First-principles data

crystal & symmetry & system & theory & result \\
\hline
Cd1 Pb5 Te6 & P-3m1 & at a pressure of 2 GPa & HSE06 hybrid DFT & unit cell dimension a 4.495 Å; length of lattice vector c 21.96 Å; ρ 8.271 g/cm3; mean NN distance 3.161 Å \\
La5 Nb2 O12 & C2/m & uniaxial [100] strain of +1.5% & r2SCAN meta-GGA & unit cell dimension a 13.17 Å; lattice parameter b 6.070 Å; length of lattice vector c 7.808 Å; ρ 5.991 g/cm3; mean NN distance 2.207 Å; minimum first-shell coordination distance d_min of La 2.421 Å \\
Zr2TiAg3 & P4/mmm & - & SevenNet-l3i5 (machine-learned potential) & bulk modulus B 110 GPa \\
Ga5NPAs3 & Cm & - & WC & computed E_gap 0.00 eV \\